{"formula": "clean Ru(0001) surface", "case": "surface Ru atom (bonded to H and 9 Ru; level with the adsorbate-free surface's top heavy atom) beside intact adsorbed Ti(OiPr)4, areal coverage of 0.63 per square nanometer", "xc": "RPBE ΔSCF on r2SCAN+rVV10 geometries", "remark": "its lab check passed, but had no case like this", "EB(Ru 3d5/2) (EF = 0, calibrated to one experimental line) [eV]": 279.64, "Ru 3d5/2 binding energy shift relative to the substrate peak [eV]": -0.36}